DFT results

Task: estimate the r2SCAN with independent particles and r2SCAN's gap, where absorption reaches 1 per μm result for β-MgMoO4 in C2/m (gap: own, wavelength: 589, thickness: 500) (remark: by direct transitions alone, 0.17 eV above the indirect gap).
Answer: optical absorption edge taken at α = 1 μm⁻¹ 4.28 eV